amorphous In-Ga-Zn oxide (In:Ga:Zn = 3:1:1), O atom (bonded to 3 In; 2.74 Å from the defect) at an O vacancy holding one H (charge -1; as H on metal; the missing O was bonded to 2 In and 2 Zn; nearest metals Zn at 1.7 Å, In at 1.9 Å, Zn at 2.2 Å, In at 2.4 Å and Zn at 3.3 Å) | r²SCAN (remark: such values missed their lab check; a learned potential made the glass; it may ionize in a larger cell; metals trap two of the electrons, and in HSE06 such forms are almost never as stable as charge +1) | NQCC C_Q for ¹⁷O: 4.72 MHz | EFG tensor asymmetry: 0.39
a-In-Zn-O (cation ratio In:Zn = 1:2), O atom (bonded to 1 In and 3 Zn at 1.90 to 2.35 Å), pristine, quenched model 5 | HSE06 on r²SCAN geometries (remark: such values missed their lab check; a learned potential made the glass) | NQCC C_Q for ¹⁷O: -1.23 MHz
non-crystalline In–Ga–Zn oxide with [In]:[Ga]:[Zn] = 1:3:2, O atom (bonded to 1 In, 1 Ga and 1 Zn; 3.14 Å from the defect) at an O vacancy (charge 0; the missing O was bonded to 2 In and 1 Ga; nearest metals In at 1.3 Å, In at 1.8 Å, Ga at 2.9 Å, Zn at 3.3 Å and Zn at 3.5 Å) | LAK on r²SCAN geometries (remark: such values missed their lab check; a learned potential made the glass) | NQCC C_Q for ¹⁷O: -4.23 MHz
non-crystalline In–Ga–Zn oxide with [In]:[Ga]:[Zn] = 5:1:3, O atom (bonded to 2 In and 2 Zn; 2.49 Å from the defect) at interstitial H (charge +1; as a hydroxyl; nearest metals Zn at 2.6 Å, In at 2.6 Å, In at 2.7 Å, In at 2.7 Å and In at 2.8 Å) | HSE06 on r²SCAN geometries (remark: such values missed their lab check; a learned potential made the glass) | NQCC C_Q for ¹⁷O: -1.52 MHz
non-crystalline In–Ga–Zn oxide with [In]:[Ga]:[Zn] = 2:1:2, O atom (bonded to 1 In and 3 Zn at 1.93 to 2.23 Å), pristine, quenched model 7 | r²SCAN (remark: such values missed their lab check; a learned potential made the glass) | NQCC C_Q for ¹⁷O: -1.69 MHz | EFG tensor asymmetry: 0.63
a-Ga-Zn-O (cation ratio Ga:Zn = 1:5), O atom (bonded to 4 Zn at 1.96 to 2.06 Å), pristine, quenched model 7 | r²SCAN (remark: such values missed their lab check; a learned potential made the glass) | NQCC C_Q for ¹⁷O: 3.57 MHz | EFG tensor asymmetry: 0.48
a-In-Zn-O (cation ratio In:Zn = 5:1), O atom (bonded to 4 In at 2.09 to 2.51 Å), pristine, quenched model 6 | r²SCAN (remark: such values missed their lab check; a learned potential made the glass) | NQCC C_Q for ¹⁷O: -3.16 MHz | EFG tensor asymmetry: 0.33
a-Ga-Zn-O (cation ratio Ga:Zn = 1:2), O atom (bonded to 1 Ga and 2 Zn; 3.00 Å from the defect) at an O vacancy (charge 0; the missing O was bonded to 1 Ga and 2 Zn; nearest metals Zn at 1.3 Å, Ga at 1.6 Å, Zn at 1.7 Å, Zn at 3.4 Å and Ga at 3.5 Å) | HSE06 on r²SCAN geometries (remark: such values missed their lab check; a learned potential made the glass) | NQCC C_Q for ¹⁷O: 5.71 MHz
a-In-Zn-O (cation ratio In:Zn = 2:1), O atom (bonded to 2 In and 1 Zn at 1.97 to 2.04 Å), pristine, quenched model 3 | HSE06 on r²SCAN geometries (remark: such values missed their lab check; a learned potential made the glass) | NQCC C_Q for ¹⁷O: -2.77 MHz
a-In-Zn-O (cation ratio In:Zn = 1:5), O atom (bonded to 1 In and 3 Zn; 3.30 Å from the defect) at interstitial H (charge -1; as H on metal; nearest metals In at 1.8 Å, Zn at 2.7 Å, In at 2.8 Å, Zn at 2.9 Å and Zn at 2.9 Å) | r²SCAN (remark: such values missed their lab check; a learned potential made the glass; usually not the lowest form at this charge; includes a lasting rearrangement of the glass) | NQCC C_Q for ¹⁷O: -1.64 MHz | EFG tensor asymmetry: 0.62
a-Ga-Zn-O (cation ratio Ga:Zn = 5:1), O atom (bonded to 3 Ga at 1.84 to 1.92 Å), pristine, quenched model 8 | HSE06 on r²SCAN geometries (remark: such values missed their lab check; a learned potential made the glass) | NQCC C_Q for ¹⁷O: 5.36 MHz
amorphous In-Ga-Zn oxide (In:Ga:Zn = 1:2:1), O atom (bonded to 2 Ga and 1 Zn at 1.78 to 1.89 Å), defect-free, quenched sample 7 | HSE06 on r²SCAN geometries (remark: such values missed their lab check; a learned potential made the glass) | NQCC C_Q for ¹⁷O: 4.95 MHz